Computed values

Ta2I [C2/m]
functional: PET-MAD-S 1.6 (machine-learned potential)
shear modulus (Hill average): 57.93 GPa
Young's modulus (Hill average): 148.3 GPa
Poisson's ratio (Hill average): 0.280
longitudinal speed of sound in a polycrystal: 3.875 km/s
transverse speed of sound in a polycrystal: 2.142 km/s
elastic Debye temperature: 255.8 K